Computed values

| Formula | Space group | Case | Theory | Remark | ⁹¹Zr anisotropic hyperfine coupling constant b (A∥ = a + 2b) [MHz] |
|---|---|---|---|---|---|
| ordered Hf₀.₅Zr₀.₅O₂ | Pc | La dopant on a Zr site neighboring a Sr dopant on a Hf site, polar orthorhombic phase, Hf and Zr in alternate (001) planes, charge 0, spin 1/2, about C1 symmetry, nucleus: Zr with 8 O at 2.03 to 2.59 Å, 2.2 Å from the atom with the most spin | DD-PBE0 on HSE06 geometries | the defect's images may have set the spin's place; the isotropic part lacks core polarization | 0.68 |
| monoclinic zirconia | - | N dopant on an O site neighboring a Si dopant on a Zr site, charge +2, spin 1/2, on the O site with 3 Zr at a mean 2.09 Å, about C1 symmetry, nucleus: Zr with 6 O at 2.05 to 2.28 Å and 1 N at 2.24 Å, 2.24 Å from the atom with the most spin | DD-PBE0 on HSE06 geometries | the isotropic part lacks core polarization | 0.59 |